Relaxed structures from a DFT study of interstitial Al at the Si core of the 90° Shockley partial in SiC (F-43m)

They can include metastable forms and reference structures, such as a clean host or a free molecule. Learned potentials proposed many of the starting structures, and made any amorphous part.

The defect in the dipole's cell (AlC288Si288, charge -1), relaxed in r2SCAN:
577
Lattice="15.0888 -15.1411 0.0158 16.9147 15.1411 -0.0209 0 0 12.3218" pbc="T T T"
C 15.692 -12.928 0.013
Si 17.436 -12.274 0.021
C 12.054 -10.428 0.011
C 17.385 -10.389 0.011
Si 13.834 -9.784 0.011
Si 19.136 -9.728 0.01
C 8.446 -7.902 0.014
C 19.132 -7.858 0.006
Si 15.605 -7.253 0.005
C 20.928 -5.375 0.005
Si 22.701 -4.784 0.021
C 22.756 -2.899 0.022
C 27.846 -2.922 0.007
Si 2.889 -2.192 0.022
Si 14.026 -2.215 0.001
C 2.576 -0.301 0.031
Si 0.787 0.319 -0.001
Si 10.95 0.449 0.001
C 27.264 2.149 0.006
C 16.276 2.21 -0.006
C 5.817 2.317 0.016
C 11.016 2.312 0.001
Si 29.039 2.821 -0.005
Si 12.796 2.878 -0.006
C 18.151 4.733 -0.002
C 23.548 4.674 0.027
C 12.852 4.751 0.003
Si 25.353 5.32 0.004
Si 9.339 5.38 -0.008
Si 14.621 5.369 -0.001
Si 19.948 5.354 0.003
C 9.337 7.238 0
C 14.633 7.249 0.004
C 19.967 7.251 0.001
Si 11.103 7.847 0.019
Si 16.4 7.885 -0.002
Si 21.758 7.884 0.004
C 11.082 9.711 0.047
C 16.365 9.772 -0.005
C 21.736 9.783 -0.006
Si 12.828 10.35 0.005
Si 18.133 10.411 -0.006
C 18.035 12.299 -0.014
Si 14.471 12.902 -0.017
C 12.245 -2.863 0.055
Si 23.543 2.752 0.064
Si 24.525 -2.326 0.169
Si 5.886 0.45 0.156
C 25.057 -0.504 0.606
C 7.361 -0.329 0.785
C 26.589 -0.499 1.317
C 13.044 -12.944 1.549
C 20.011 -10.339 1.548
C 11.137 -7.91 1.548
C 16.49 -7.883 1.546
C 21.772 -7.872 1.541
Si 12.935 -7.267 1.549
Si 18.257 -7.242 1.547
C 12.979 -5.379 1.549
C 18.295 -5.364 1.541
C 7.557 -5.317 1.545
Si 9.397 -4.728 1.538
Si 14.776 -4.734 1.543
Si 20.067 -4.747 1.544
C 20.155 -2.865 1.536
C 3.86 -2.796 1.548
C 9.464 -2.843 1.521
C 14.903 -2.842 1.544
Si 11.355 -2.194 1.518
Si 16.704 -2.207 1.535
Si 5.707 -2.038 1.526
C 22.175 -0.381 1.487
C 11.684 -0.293 1.548
C 16.946 -0.319 1.518
Si 13.474 0.322 1.535
Si 18.764 0.311 1.493
Si 30.165 0.305 1.514
C 13.632 2.216 1.535
C 18.961 2.2 1.524
Si 15.417 2.845 1.533
Si 20.794 2.804 1.531
Si 4.938 2.94 1.544
C 15.49 4.734 1.539
C 20.846 4.708 1.541
C 26.244 4.654 1.539
C 10.212 4.786 1.544
Si 6.684 5.415 1.518
Si 11.982 5.374 1.545
Si 17.272 5.367 1.538
C 22.668 7.245 1.548
C 17.291 7.259 1.539
Si 13.747 7.869 1.546
Si 19.075 7.895 1.538
C 13.715 9.745 1.548
C 19.048 9.791 1.534
Si 15.465 10.392 1.535
Si 20.836 10.452 1.529
C 15.371 12.276 1.524
Si 17.111 12.928 1.524
C 16.874 14.82 1.524
Si 14.803 -12.299 1.555
C 14.734 -10.412 1.551
Si 11.134 -9.818 1.552
Si 16.498 -9.767 1.553
Si 23.544 -7.29 1.55
Si 7.549 -7.243 1.556
C 23.543 -5.443 1.558
Si 25.293 -4.84 1.624
Si 21.927 -2.27 1.551
Si 26.967 -2.334 1.554
Si 3.343 0.362 1.604
C 3.214 2.254 1.553
C 8.418 2.399 1.574
Si 26.267 2.721 1.552
Si 10.191 2.929 1.551
Si 22.654 5.326 1.565
C 11.987 7.239 1.556
C 25.265 -2.998 1.714
C 5.071 -0.206 1.687
C 24.383 2.103 1.656
Si 23.922 0.231 1.867
Si 8.197 0.626 1.929
Si 8.611 -2.131 3.037
C 29.271 -0.343 3.014
Si 21.344 0.27 3.015
Si 27.399 0.258 2.965
C 15.694 -12.927 3.101
Si 17.437 -12.272 3.108
C 12.051 -10.437 3.09
C 17.383 -10.391 3.099
Si 13.833 -9.791 3.091
Si 19.135 -9.742 3.096
C 8.448 -7.898 3.095
C 13.83 -7.902 3.087
C 19.127 -7.874 3.089
Si 10.251 -7.26 3.091
Si 15.609 -7.258 3.086
Si 20.89 -7.262 3.084
C 10.283 -5.353 3.089
C 15.655 -5.371 3.081
C 20.905 -5.408 3.084
Si 22.671 -4.841 3.09
Si 12.098 -4.722 3.083
Si 17.435 -4.732 3.081
Si 6.659 -4.629 3.083
C 22.68 -3.017 3.087
C 27.849 -2.907 3.102
C 12.185 -2.817 3.097
C 17.549 -2.846 3.075
C 6.663 -2.649 3.09
Si 2.877 -2.191 3.077
Si 14.037 -2.204 3.08
Si 19.332 -2.22 3.073
C 2.548 -0.304 3.134
C 9.183 -0.289 3.139
C 14.295 -0.314 3.084
C 19.554 -0.333 3.05
Si 0.781 0.32 3.097
Si 16.105 0.32 3.068
Si 10.908 0.356 3.103
C 11.018 2.243 3.08
C 16.284 2.211 3.069
C 21.659 2.157 3.094
C 27.239 2.155 3.066
C 5.798 2.398 3.095
Si 18.085 2.841 3.067
Si 29.028 2.809 3.063
Si 12.793 2.855 3.079
Si 7.54 3.036 3.091
C 12.845 4.736 3.084
C 18.158 4.736 3.075
C 23.546 4.677 3.127
C 7.561 4.861 3.078
Si 25.354 5.32 3.086
Si 9.34 5.412 3.079
Si 14.618 5.362 3.08
Si 19.957 5.36 3.079
C 14.63 7.243 3.084
C 9.338 7.262 3.084
C 19.979 7.266 3.078
Si 11.108 7.849 3.102
Si 16.398 7.882 3.079
Si 21.776 7.91 3.081
C 11.092 9.7 3.129
C 16.362 9.768 3.075
C 21.769 9.834 3.071
Si 12.829 10.355 3.093
Si 18.129 10.408 3.07
C 18.029 12.294 3.063
Si 14.466 12.912 3.056
Si 5.944 0.541 3.164
Si 23.532 2.755 3.184
Si 24.361 -2.348 3.265
C 23.848 -0.515 3.729
C 22.31 -0.5 4.401
Si 8.164 0.522 4.413
C 26.733 -0.386 4.55
C 13.029 -12.949 4.627
Si 14.796 -12.305 4.636
C 14.731 -10.418 4.633
C 20.016 -10.343 4.648
Si 11.154 -9.798 4.632
Si 16.495 -9.77 4.636
C 11.152 -7.901 4.625
C 16.489 -7.887 4.628
C 21.769 -7.854 4.633
Si 12.944 -7.263 4.623
Si 23.544 -7.274 4.64
Si 7.55 -7.235 4.632
Si 18.255 -7.245 4.627
C 12.989 -5.369 4.616
C 18.292 -5.37 4.623
C 23.545 -5.422 4.645
C 7.558 -5.302 4.626
Si 20.062 -4.758 4.622
Si 9.384 -4.683 4.625
Si 14.786 -4.735 4.619
C 20.144 -2.887 4.617
C 3.815 -2.818 4.62
C 9.424 -2.755 4.628
C 14.905 -2.846 4.613
Si 21.912 -2.326 4.609
Si 26.962 -2.276 4.632
Si 11.328 -2.164 4.642
Si 16.71 -2.205 4.613
Si 5.59 -2.138 4.617
C 16.947 -0.317 4.606
Si 3.408 0.345 4.65
Si 13.473 0.33 4.638
Si 18.747 0.316 4.594
Si 30.138 0.301 4.58
C 3.238 2.24 4.634
C 13.648 2.22 4.617
C 18.95 2.207 4.612
C 8.42 2.349 4.596
Si 15.429 2.846 4.613
Si 20.776 2.821 4.618
Si 26.337 2.8 4.638
Si 4.955 2.93 4.647
Si 10.197 2.915 4.613
C 15.496 4.736 4.619
C 20.84 4.721 4.624
C 26.281 4.7 4.621
C 10.209 4.778 4.613
Si 22.649 5.341 4.647
Si 6.679 5.436 4.62
Si 11.984 5.372 4.627
Si 17.277 5.367 4.617
C 11.986 7.237 4.638
C 17.292 7.257 4.618
C 22.667 7.258 4.627
Si 13.749 7.866 4.626
Si 19.074 7.89 4.617
C 13.717 9.739 4.627
C 19.042 9.784 4.611
Si 15.465 10.393 4.614
Si 20.824 10.43 4.609
C 15.369 12.281 4.602
Si 17.11 12.929 4.602
C 16.859 14.819 4.604
Si 25.302 -4.825 4.683
C 25.28 -2.975 4.739
C 5.187 -0.257 4.684
C 11.655 -0.276 4.674
C 24.556 2.137 4.741
Si 24.988 0.256 4.954
C 7.777 -0.3 6.015
Si 21.517 0.261 6.045
C 10.291 -5.354 6.144
C 12.221 -2.838 6.134
Si 8.335 -2.17 6.104
Si 19.345 -2.217 6.148
C 19.643 -0.334 6.095
C 29.352 -0.347 6.135
Si 16.114 0.321 6.144
Si 27.563 0.257 6.086
C 21.691 2.159 6.135
Si 7.572 2.958 6.141
C 7.566 4.811 6.144
C 18.033 12.3 6.145
Si 14.472 12.903 6.145
C 15.699 -12.93 6.177
Si 17.444 -12.281 6.184
C 12.057 -10.436 6.17
C 17.385 -10.394 6.177
Si 13.836 -9.789 6.172
Si 19.133 -9.729 6.176
C 8.448 -7.89 6.173
C 13.832 -7.901 6.163
C 19.131 -7.857 6.17
Si 10.254 -7.26 6.161
Si 15.61 -7.256 6.167
Si 20.897 -7.234 6.169
C 15.657 -5.369 6.16
C 20.926 -5.367 6.169
Si 22.7 -4.78 6.183
Si 6.608 -4.699 6.168
Si 12.109 -4.73 6.154
Si 17.438 -4.73 6.161
C 22.756 -2.897 6.184
C 27.847 -2.921 6.168
C 6.526 -2.806 6.162
C 17.555 -2.842 6.153
Si 2.879 -2.195 6.17
Si 14.056 -2.206 6.153
C 2.616 -0.305 6.2
C 14.332 -0.318 6.15
Si 0.804 0.319 6.17
Si 6.023 0.375 6.212
Si 10.957 0.499 6.249
C 27.264 2.148 6.167
C 16.287 2.213 6.154
C 5.86 2.273 6.169
C 11.083 2.356 6.151
Si 18.084 2.844 6.152
Si 23.543 2.755 6.225
Si 29.04 2.817 6.157
Si 12.835 2.9 6.157
C 18.156 4.735 6.159
C 23.549 4.679 6.187
C 12.87 4.768 6.164
Si 25.354 5.325 6.163
Si 9.338 5.398 6.153
Si 14.632 5.379 6.161
Si 19.952 5.357 6.163
C 9.336 7.25 6.159
C 14.638 7.256 6.165
C 19.969 7.254 6.161
Si 11.104 7.854 6.18
Si 16.404 7.889 6.159
Si 21.76 7.889 6.165
C 11.082 9.715 6.207
C 16.366 9.775 6.155
C 21.734 9.79 6.154
Si 12.829 10.353 6.166
Si 18.132 10.41 6.152
Si 24.525 -2.325 6.331
C 25.055 -0.504 6.767
Si 8.857 0.503 7.267
C 26.586 -0.499 7.479
C 9.43 -2.766 7.593
C 22.173 -0.38 7.648
C 8.452 2.318 7.636
C 13.049 -12.945 7.711
Si 14.808 -12.301 7.717
C 14.735 -10.413 7.714
C 20.019 -10.353 7.702
Si 11.135 -9.824 7.707
Si 16.499 -9.77 7.715
C 11.143 -7.923 7.694
C 16.491 -7.884 7.709
C 21.768 -7.863 7.702
Si 12.939 -7.272 7.699
Si 23.543 -7.286 7.713
Si 7.552 -7.24 7.717
Si 18.256 -7.241 7.709
C 12.988 -5.386 7.688
C 18.294 -5.362 7.705
C 23.542 -5.44 7.72
C 7.559 -5.309 7.701
Si 9.389 -4.691 7.662
Si 14.782 -4.735 7.697
Si 20.066 -4.744 7.708
C 20.154 -2.862 7.7
C 3.822 -2.814 7.714
C 14.914 -2.844 7.689
Si 21.927 -2.269 7.714
Si 26.967 -2.333 7.716
Si 11.379 -2.175 7.667
Si 16.711 -2.205 7.69
Si 5.609 -2.149 7.729
C 11.788 -0.3 7.702
C 16.962 -0.317 7.676
Si 3.466 0.345 7.738
Si 13.529 0.322 7.699
Si 18.772 0.312 7.654
Si 30.172 0.305 7.677
C 3.247 2.233 7.705
C 13.656 2.221 7.696
C 18.965 2.202 7.686
Si 26.266 2.719 7.712
Si 15.431 2.849 7.698
Si 20.796 2.806 7.692
Si 4.963 2.918 7.696
Si 10.205 2.954 7.684
C 15.498 4.738 7.7
C 20.847 4.71 7.702
C 26.244 4.652 7.696
C 10.216 4.804 7.697
Si 22.655 5.327 7.727
Si 6.681 5.427 7.676
Si 11.989 5.383 7.704
Si 17.277 5.369 7.699
C 11.989 7.245 7.716
C 22.67 7.249 7.708
C 17.292 7.26 7.7
Si 13.75 7.873 7.707
Si 19.074 7.892 7.7
C 13.716 9.749 7.708
C 19.043 9.787 7.695
Si 15.467 10.394 7.697
Si 20.825 10.43 7.695
C 15.374 12.279 7.686
Si 17.115 12.928 7.687
C 16.889 14.818 7.687
Si 25.293 -4.838 7.786
C 5.306 -0.254 7.794
C 24.382 2.102 7.816
C 25.265 -2.997 7.876
Si 23.92 0.231 8.029
C 9.17 -0.304 8.916
Si 27.399 0.258 9.124
C 12.051 -10.437 9.249
C 8.448 -7.91 9.249
C 13.826 -7.898 9.245
C 19.127 -7.877 9.248
Si 10.254 -7.27 9.226
Si 15.605 -7.255 9.246
Si 20.891 -7.265 9.247
C 10.291 -5.378 9.194
C 15.651 -5.368 9.242
C 20.904 -5.41 9.248
Si 12.105 -4.718 9.219
Si 17.431 -4.73 9.243
C 22.679 -3.018 9.249
C 12.237 -2.857 9.158
C 17.543 -2.844 9.238
C 6.646 -2.671 9.234
Si 8.624 -2.155 9.174
Si 14.03 -2.211 9.224
Si 19.328 -2.219 9.237
C 14.335 -0.316 9.242
C 19.553 -0.332 9.216
C 29.273 -0.343 9.173
Si 0.82 0.321 9.243
Si 10.926 0.342 9.213
Si 16.12 0.318 9.232
Si 21.343 0.269 9.179
C 11.015 2.25 9.208
C 16.29 2.212 9.235
C 27.24 2.154 9.225
C 5.802 2.372 9.246
Si 18.087 2.841 9.231
Si 29.029 2.81 9.223
Si 12.793 2.855 9.233
Si 7.555 2.987 9.175
C 12.847 4.739 9.241
C 18.16 4.736 9.237
C 7.566 4.832 9.2
Si 25.354 5.314 9.243
Si 9.338 5.406 9.234
Si 14.619 5.363 9.24
Si 19.957 5.358 9.242
C 14.63 7.245 9.244
C 9.337 7.258 9.244
C 19.977 7.264 9.239
Si 16.399 7.883 9.24
Si 21.774 7.902 9.245
C 16.363 9.77 9.237
C 21.765 9.827 9.233
Si 18.13 10.408 9.235
C 18.032 12.297 9.229
Si 14.467 12.912 9.218
C 15.707 -12.929 9.257
Si 17.453 -12.283 9.264
C 17.389 -10.399 9.255
Si 13.831 -9.789 9.25
Si 19.139 -9.746 9.25
Si 22.67 -4.843 9.254
Si 6.664 -4.65 9.252
C 27.85 -2.907 9.263
Si 2.879 -2.198 9.258
C 2.626 -0.304 9.268
C 21.658 2.155 9.256
Si 23.531 2.753 9.345
C 23.545 4.673 9.288
Si 11.107 7.847 9.262
C 11.092 9.699 9.29
Si 12.829 10.355 9.255
Si 24.359 -2.349 9.428
Si 5.997 0.516 9.379
C 23.847 -0.516 9.891
Si 8.157 0.577 10.138
C 22.308 -0.502 10.563
Si 9.381 -4.768 10.729
C 9.383 -2.942 10.678
C 26.733 -0.386 10.709
Si 30.144 0.303 10.731
C 8.404 2.37 10.69
Si 10.176 2.902 10.749
C 16.871 14.819 10.744
C 13.031 -12.947 10.785
Si 14.798 -12.303 10.793
C 14.73 -10.415 10.792
C 20.018 -10.342 10.799
Si 11.151 -9.795 10.79
Si 16.496 -9.77 10.792
C 11.147 -7.898 10.78
C 16.486 -7.886 10.788
C 21.776 -7.874 10.789
Si 7.542 -7.263 10.79
Si 12.937 -7.254 10.783
Si 23.546 -7.282 10.801
Si 18.253 -7.247 10.786
C 7.548 -5.364 10.777
C 12.979 -5.364 10.775
C 18.288 -5.37 10.784
C 23.545 -5.428 10.806
Si 20.06 -4.761 10.784
Si 25.302 -4.828 10.844
Si 14.774 -4.73 10.78
C 20.14 -2.889 10.78
C 3.83 -2.818 10.789
C 14.891 -2.844 10.776
Si 21.909 -2.327 10.771
Si 26.961 -2.277 10.793
Al 11.306 -2.198 10.773
Si 16.695 -2.205 10.777
Si 5.624 -2.145 10.797
C 16.945 -0.318 10.777
C 11.694 -0.216 10.775
Si 3.424 0.34 10.829
Si 13.472 0.336 10.77
Si 18.743 0.315 10.761
C 3.24 2.237 10.796
C 13.644 2.229 10.776
C 18.948 2.205 10.776
Si 15.422 2.85 10.774
Si 20.773 2.817 10.78
Si 26.337 2.799 10.798
Si 4.954 2.937 10.796
C 15.494 4.738 10.779
C 20.836 4.715 10.786
C 26.279 4.698 10.781
C 10.21 4.77 10.769
Si 22.644 5.332 10.808
Si 6.693 5.406 10.766
Si 11.979 5.367 10.783
Si 17.275 5.367 10.778
C 11.986 7.234 10.798
C 22.659 7.24 10.788
C 17.291 7.257 10.779
Si 13.747 7.864 10.786
Si 19.074 7.889 10.78
C 13.717 9.738 10.788
C 19.044 9.784 10.774
Si 15.465 10.393 10.777
Si 20.828 10.429 10.776
C 15.371 12.282 10.764
Si 17.113 12.929 10.766
C 25.28 -2.977 10.9
C 5.208 -0.26 10.887
C 24.555 2.135 10.902
Si 24.988 0.255 11.114
Si 8.832 -0.298 12.032
Si 8.495 -2.433 12.242
Si 21.515 0.259 12.207
Si 27.564 0.258 12.243
C 13.826 -7.893 12.327
Si 10.25 -7.263 12.323
Si 20.902 -7.246 12.326
C 10.283 -5.367 12.308
C 15.649 -5.366 12.323
Si 6.614 -4.72 12.314
Si 12.103 -4.72 12.324
Si 17.431 -4.73 12.323
C 6.579 -2.834 12.298
C 17.545 -2.843 12.317
Si 19.339 -2.218 12.31
C 14.297 -0.319 12.316
C 19.639 -0.336 12.26
C 29.355 -0.346 12.289
Si 16.09 0.317 12.309
C 21.689 2.156 12.297
Si 18.076 2.841 12.313
Si 7.563 2.914 12.29
C 7.572 4.782 12.305
